Calculated properties

crystal & space group & method & density of states within about 0.2 eV of the Fermi level [states/eV per atom] \\
\hline
Cd$_4$SSe$_2$Te & P4mm, #99 & rev-vdW-DF2 & 0.187 \\